With rev-vdW-DF2, we obtain for GeTiO4 in P21/c (remark: doubtful: it includes the strain energy of another functional's geometry) a formation energy of -2.50 eV per atom.
Calculations on FeNi5Te6 in R-3 with SevenNet-0 (machine-learned potential) yield a bulk modulus of 107 GPa.